We ran rev-vdW-DF2 on orthorhombic W2S3Te in Imm2, no. 44 (remark: doubtful: it includes the strain energy of another functional's geometry) and found that its heat of formation is -0.69 eV per atom. When perovskite-type Sc3InB (under 6 GPa) is calculated with AM05, the density of states N(E) averaged over approximately EF ± 0.2 eV is 1.096 states/eV per atom. When tetragonal RuNiAl2 in P4/mmm, no. 123 (strained +3% in shear between [100] and [001]) is calculated with GGA-PBE, the computed bandgap energy is 0.00 eV. When cubic Rh2CdSn in Fm-3m, no. 225 (under 5 GPa) is calculated with GGA-PBE, the density of states N(E) averaged over approximately EF ± 0.2 eV is 0.589 states/eV per atom and the mean Fermi velocity ⟨vF⟩ is 3.901 10⁵ m/s. We ran MACE-MPA-0 (machine-learned potential) on Ta6Co7 in R-3m and found that its VRH shear modulus G is 77.12 GPa, its isotropic Young's modulus in the Voigt–Reuss–Hill (VRH) scheme is 207.3 GPa, its elastic constant C11 is 324.0 GPa, its elastic constant C12 is 161.6 GPa, its elastic constant C13 is 164.0 GPa and its elastic constant C33 is 368.4 GPa. We ran rev-vdW-DF2 on WMoTe4 in P-6m2 (-1.5% biaxial strain in the (0001) plane) and found that its a-axis lattice constant is 3.482 Å, its c is 14.20 Å, its mass per unit volume is 8.801 g/cm^3, its average nearest-neighbor distance is 2.725 Å, its minimum distance from W to its nearest neighbors is 2.729 Å and its longest W–neighbour distance in the first coordination sphere is 2.729 Å. We ran GGA-PBEsol on tetragonal tantalum digermanide in I4/mmm, no. 139 (uniaxially strained by +1% along [100]) and found that its density of states N(E) averaged over approximately EF ± 0.2 eV is 0.271 states/eV per atom, its mean Fermi velocity ⟨vF⟩ is 7.923 10⁵ m/s, its E_strain is 1.042 meV atom⁻¹ and its uniaxial normal stress (compression negative) is 2.065 GPa. We ran MACE-MPA-0 (machine-learned potential) on D022 niobium trialuminide (+0.75% isotropic strain within the (001) plane) (remark: without LO-TO splitting) and found that its highest Γ-point phonon frequency is 348 cm⁻¹. We ran LDA on In6AsSb5 in P3m1 and found that its mass per unit volume is 5.819 g/cm^3, its average nearest-neighbor distance is 2.749 Å, its a-axis lattice constant is 4.522 Å, its c is 22.11 Å and its average In-site bond length (4 nearest neighbors) is 2.769 Å. When La2Al3In in Pmm2 (-2% biaxial strain in the (001) plane) is calculated with GGA-PBEsol, the a-axis lattice constant is 3.747 Å, the lattice parameter b is 4.598 Å, the c is 8.240 Å, the mass per unit volume is 5.539 g/cm^3, the average nearest-neighbor distance is 2.866 Å and the minimum distance from In to its nearest neighbors is 2.712 Å. When orthorhombic TiTaGe2Si2 in F222, no. 22 is calculated with PET-OMAD-S (machine-learned potential), the bulk modulus B is 148 GPa. When monoclinic tungsten diarsenide in C2/m, no. 12 is calculated with r²SCAN, the computed bandgap energy is 0.00 eV.